## [Ni(C₁₀H₁₂N₂O₈)(OH)]³⁻(aq), octahedral, triplet, ligand bound by 2 amine N and 3 carboxyl O; ligand, in any protonation state: ethylenediaminetetraacetate
B3LYP-D4/C-PCM with 12 explicit outer waters results
mean bond length from Ni to the ligand's carboxyl O: 2.093 Å
mean bond length from Ni to the ligand's amine N: 2.168 Å
mean bond length from Ni to hydroxide: 2.020 Å
number of hydrogen bonds donated to the outer waters: 1
number of hydrogen bonds accepted from the outer waters: 12